| Crystal | Space group | System | Method | Remark | Result |
|---|---|---|---|---|---|
| Si | - | substitutional copper dopant (Cu(Si)), lowest-energy configuration for each charge state | hybrid DFT (HSE06) | the spin is unsure; it may have changed its form | transition level above the valence band top at +1% strain under uniaxial stress along [110] in the most favourable orientation (0/-1) 0.435 eV |
| amorphous InGaZnO4 (cooled at 270 K/ps) | - | Zn atom (bonded to 4 O at 1.89 to 2.11 Å), defect-free, quenched sample 7 | r2SCAN with semicore states | such values missed their lab check; a learned potential made the glass; the sign means little, as η is near 1 | quadrupole coupling C_Q of ⁶⁷Zn -27.1 MHz |
| gaseous Al(AsH3)⁻ | - | triplet, anion of: (arsine)aluminium | r2SCAN-D4//ωB97X-D3(BJ) | the singlet is spin-contaminated, so the true gap is probably about twice this | electronic energy of the singlet relative to the triplet 0.10 eV |
| TaN | P-6m2 | freestanding NW (wire axis ∥ [0001], D = 0.44 nm), 4 atoms per unit cell, composition Ta2N2 | PBEsol on rescaled r2SCAN geometries | - | largest atomic magnetic moment 0.39 μB; lowest atomic magnetic moment (negative if opposed to the largest) -0.09 μB; net sum of the atomic magnetic moments (per 4-atom cell) 0.30 μB |
| amorphous Al2O3 surface bearing 7.2 OH groups per nm² | - | reaction O-H* + MoCl5 → O-MoCl4* + HCl at a full inhibitor layer of acetylacetone (enol) (bound by Hacac + OH* → C5H7O2* + H2O; 3.6 per nm²), less one molecule per cell,, 1.11 nm² slab cell, gas phase at 10 Pa | transition-state theory on rev-vdW-DF2//r2SCAN+rVV10 | not checked against measurements; a product has no bond to the surface, and might desorb; a surface atom is drawn up, over an unknown barrier; from a constrained structure, not a true saddle; one patch of a glass that a learned potential made; the slab has a lower form; the top may be a constrained point on the way into the layer; with estimated vibrations | log10 of the net rate per site in s⁻¹, ignoring competing reactions (250 °C) -2.1; log10 of the net rate per site in s⁻¹, ignoring competing reactions (400 °C) -2.2; log10 of the net rate per site in s⁻¹, ignoring competing reactions (550 °C) -2.2 |
| La4RuCd | F-43m | geometry optimized at the r²SCAN level | PBEsol + Boltzmann transport with a constant mean free path | not checked against measurements | transverse orbital magnetoresistance Δρ/ρ (averaged over three axes, with field times mean free path at 100 T nm) 6.4 %; transverse orbital magnetoresistance Δρ/ρ (averaged over three axes, with field times mean free path at 1000 T nm) 140 %; longitudinal orbital magnetoresistance Δρ/ρ (averaged over three axes, with field times mean free path at 100 T nm) 3.4 %; longitudinal orbital magnetoresistance Δρ/ρ (averaged over three axes, with field times mean free path at 1000 T nm) 37 % |
| 0.5 ML O(3-fold hollow)/Mo(110)-(2×1) | - | C atom (bonded to 3 H and C) of intact adsorbed EtI, at a coverage of 0.89/nm² | r2SCAN on r2SCAN+rVV10 geometries | - | Bader charge of C (ground state) 0.09 e; Bader charge of C (with the core hole, counting its charge) -1.12 e; adsorbate's gain of Bader electrons with the core hole (which overstates the charge transfer) 0.44 |
| (CO)_Se substitutional defect in an isolated InSe monolayer | - | - | r2SCAN+rVV10 + spin-orbit coupling | the same atoms are lower as another defect; such values missed their lab check | transition level above valence band (-1/-2) 2.50 eV; transition level below conduction band (-1/-2) -0.45 eV; transition level relative to the vacuum level (-1/-2) -3.74 eV |
| additional Sr atom in organosilicate glass (SiCOH) with a 25% fraction of CH2 bridging groups | - | defect charge 0, energetically preferred site of each cell, arithmetic mean over cells | HSE06 on r2SCAN geometries | not checked against measurements; the glass is a bond-switching model | solution energy (against a free Sr atom) -1.25 eV |
| gaseous In(C9H19N)(C3HF6O)3 (C9H19N has SMILES CC1(C)CCCC(C)(C)N1, C3HF6O has SMILES [O-]C(C(F)(F)F)C(F)(F)F) | - | from the crystal with space group P21/c, 4 formula units per primitive cell | rev-vdW-DF2 | - | dipole moment 9.49 D; lowest harmonic wavenumber 10 cm-1; mean In-O bond length 2.051 Å; mean In-N bond length 2.248 Å |
| gaseous SnI3 | - | name: tin triiodide | PBE0-D3(BJ)//ωB97X-D3(BJ) | not checked against measurements; probably a little low, as the bonds to iodine come out too short | vertical electron affinity 3.07 eV; anion vertical detachment energy 3.92 eV |
| dissociation of adsorbed NH3 into adsorbed NH2 and H on NH-precovered Ir(111) (5.8 NH per nm²) | - | surface cell area 1.03 nm² | RPBE//rev-vdW-DF2 | - | activation barrier from the adsorbed reactant 1.09 eV; reverse activation barrier from the separately adsorbed products 0.64 eV; energy of the transition state relative to the gas-phase reactant 1.05 eV; energy of the transition state less that on the clean surface, both relative to the gas 0.41 eV |